| formula | space group | functional | total magnetic moment per atom [μ_B/atom] |
|---|---|---|---|
| Na$_{8}$Li$_{6}$Fe$_{2}$O$_{9}$ | P1 | PBE+U | 0.32 |